DFT results

[LC-ωPBE-D3(BJ)/SMD//B3LYP-D4 with no outer waters and a literature proton hydration energy] aqueous acid–base equilibrium [MoF(OH)₃(H₂O)₂] ⇌ H⁺ + [MoF(OH)₄(H₂O)]⁻ (remark: the same calculation in ωB97M-V/SMD missed its lab check; the method's mean absolute error on like measurements is 4.1 log units): pKa value at 25 °C = 8.6
[r²SCAN+rVV10] polar o-phase HfO₂ with Zr replacing 25% of the cations plane by plane, in adjacent cation planes normal to its b axis, zero stress, Hf₂₄Zr₈O₆₄ supercell, homogeneous switching with the polar and spacer layers exchanging roles (remark: this method missed its lab check; another path to the same state is lower; real films switch at far lower fields): Ec,int from the path's maximum slope, forward direction = 17.5 MV/cm, intrinsic coercive field from max. dE/dP along the path, backward switching = 17.5 MV/cm
[ωB97M-V//ωB97X-D3(BJ)] gas-phase V(CF₃)Cl₃ fragmentation yielding VCl₃ and CF₃ (remark: not checked against measurements): D_0 = 1.50 eV
[PBEsol] hydroxylated (-111) surface of monoclinic HfO₂ with 2.3 terminal OH/nm² and 2.3 bridging OH/nm², band of the bend of OH bonded to two Hf (mixed with the W-O stretch of O bonded to W; the highest in wavenumber of 4 such; one mode per cell) at the reacting site after the step O-H* + WF6 → O-WF5* + HF, in-plane cell area of 1.3 nm² (remark: such values missed their lab check in r2SCAN+rVV10; the product may have lower forms): harmonic vibrational frequency = 1079 cm-1
[PBEsol with a finer k-mesh on r²SCAN+rVV10 geometries] short-circuited WN(0001)/Pca2_1-HfO₂(001)/WN(0001) heterostructure with each electrode terminated by its W plane, tFE = 8 cation layers, WN (NiAs type) strained to the FE, abrupt interfaces, single domain, P referenced to Fm-3m fluorite (remark: the same calculation in r2SCAN+rVV10 missed its lab check; the electrode is strained by up to 6.7%; includes any change in the interface's bonding): electron barrier with polarization pointing away from the electrode minus that with it pointing toward the electrode = -0.40 eV
[optB88-vdW//rev-vdW-DF2] cyclopentadienyl formation on Co(0001) via cyclo[CH(O)CHCHCHCH]* → C5H5* + O* (remark: not checked against measurements): ΔrE for separately adsorbed species = -1.17 eV
[transition-state theory on optB88-vdW//r²SCAN+rVV10] a-Si₃N₄ surface bearing 4.3 NH₂ groups and 4.3 NH groups per nm², reaction N-H* + Ru(EtCp)(dmpd) → N-Ru(EtCp)* + Hdmpd (Ru(EtCp)(dmpd) = (2,4-dimethylpentadienyl)(ethylcyclopentadienyl)ruthenium) at a full inhibitor layer of acetylacetone (enol) (bound by Hacac + NH2* → C5H7O2* + NH3; 3.4 per nm²), in-plane cell area 1.16 nm², pressure of the gas 10 Pa (remark: not checked against measurements; from a constrained structure, not a true saddle; its edge-sharing tetrahedra may be unusually reactive; one patch of a glass that a learned potential made; other bonds change too; the slab has a lower form; with estimated vibrations): activation energy of the reaction from the adsorbed state, from the local Arrhenius slope at 250 °C = 5.84 eV, log10(k/s⁻¹) from the adsorbed state at 250 °C = -42.0, log10 of the reactive sticking probability at 250 °C = -52.9
[optB88-vdW//rev-vdW-DF2] the reaction 2 Ir(EtCp)(cod)(g) + 9 Al(N(CH3)2)3(g) → Ir2Al9(s) + 27 CH3NCH2(g) + 15 C2H4(g) + 9/2 H2(g), cod: 1,5-cyclooctadiene (remark: this method missed its lab check, putting depositions too far uphill): electronic energy change of the reaction, ΔE = 38.53 eV, ΔrG at 200 °C, pi = 1 bar for every gas = 6.47 eV, ΔrG at 300 °C, pi = 1 bar for every gas = 0.64 eV, ΔrG at 400 °C, pi = 1 bar for every gas = -5.17 eV
[r²SCAN+rVV10] amorphous SiO₂ with one OH group per six Si atoms (Si₃₆O₇₅H₆ model), reaction Si-OH + NH3 → Si-NH2 + H2O of one molecule with one Si-OH bond, single typical site, bond length 1.61 Å, target Si coordination: 4 O, leaving O coordination: 1 H and 1 Si, angle to the bond at O: 125° (remark: this method missed its lab check on reaction energies; the glass is a bond-switching model): ΔE_rxn (vs. free molecule + empty glass, by-product removed to the gas phase, negative = favourable) = 0.51 eV
[RPBE] Mg at the Al/TiN coincidence phase boundary with (111) planes facing each other and Ti-terminated TiN, areal solute density 1/0.90 nm⁻², commensurate 13:12 surface cells, θ = 16.1°, ε(TiN) = -1.7%, -1.7% (remark: not checked against measurements; an idealized interface, with no sites tried inside the TiN): solute binding energy at the most stable site relative to a substitutional site in bulk Al, negative if bound = -0.15 eV
[HSE06] 4H-SiC, nitrogen-on-carbon substitution complexed with fluorine at an interstitial site, 4H polytype, charge +1, spin 1/2, on the quasi-cubic site of C, about Cs symmetry, nucleus: N with 3 Si at 1.79 to 1.91 Å and 1 F at 1.95 Å, part of the defect and with the most spin (remark: this charge is never the stable one): a_iso(¹⁴N) = 34.2 MHz, axial part b of the ¹⁴N hyperfine interaction (A∥ = a_iso + 2b) = 35.5 MHz, e²Qq/h (¹⁴N) = 2.73 MHz, η_EFG = 0.05, spin-up minus spin-down electron count in the atom's Voronoi cell = 0.649 electrons, l = 0 projected spin population in the atom's PAW sphere = 0.021 electrons
[binary-encounter-Bethe (BEB) theory on Hartree-Fock orbitals with an ωB97M-V threshold] gaseous Ge(OH)(dmap), name: (1-dimethylamino-2-propoxo)(hydroxo)germanium (remark: not checked against measurements): maximum total EI cross section = 21.0 Å², electron energy at the ionization cross section maximum = 80 eV
[r²SCAN+rVV10] charge-compensated Al/Si co-doped polar orthorhombic ZrO₂ (Pca2_1) with Al on 6.25% and Si on 3.12% of cation sites and vacancies on 1.56% of O sites, stress-free, Zr₂₉Al₂SiO₆₃ SQS supercell, one configuration (remark: the polar phase is strongly distorted): effective CN of Al = 4.9, mean bond length around Al = 1.887 Å, effective CN of Zr = 6.4, mean bond length around Zr = 2.132 Å, effective CN of Si = 5.7, mean bond length around Si = 1.805 Å
[r²SCAN-D4//ωB97X-D3(BJ)] the gas-phase dissociation GeF4(NMe3) → GeF3(NMe3) + F (remark: not checked against measurements): D_0 = 5.18 eV
[transition-state theory on optB88-vdW//r²SCAN+rVV10] bare (111) face of platinum, HfCl4 adsorbed on a full inhibitor layer of acetylacetone (enol) (bound by Hacac → C5H7O2* + ½ H2; 2.4 per nm²), in-plane cell area 1.67 nm², pressure of the gas 10 Pa (remark: not checked against measurements; with estimated vibrations): log10(equilibrium coverage) of the molecularly adsorbed species at 250 °C, as a fraction of sites and with reactions neglected = -4.1
[HSE06 on r²SCAN geometries] amorphous gallium-zinc oxide (1:5 Ga:Zn), Ga atom (with a share of the trapped electrons; neighbours O at 1.84, 1.89 and 1.95 Å; nearest metal Zn at 2.34 Å; 2.46 Å from the defect) at an O vacancy holding one H (charge -1; as H on metal; the missing O was bonded to 2 Ga and 1 Zn; nearest metals Ga at 1.7 Å, Zn at 1.8 Å, Ga at 2.5 Å, Zn at 3.1 Å and Zn at 3.3 Å) (remark: such values missed their lab check; a learned potential made the glass; metals trap two of the electrons, and in HSE06 such forms are almost never as stable as charge +1): gallium-71 quadrupolar coupling C_Q = 30.2 MHz, quadrupolar asymmetry = 0.71